{"formula": "the reaction CH3CH2I* → C2H5* + I* on Mo(110) precovered with 2.3 (Cp) per nm²", "case": "1.75 nm² cell", "xc": "rev-vdW-DF2", "breaking C-I bond distance at the TS [Å]": 2.68, "transition-state imaginary-mode wavenumber with immobile slab atoms, sign dropped [1/cm]": 85, "Bader charge on the adsorbate in the transition state (net) [e]": -0.40, "zero-point energy contribution to the forward activation barrier [eV]": -0.04}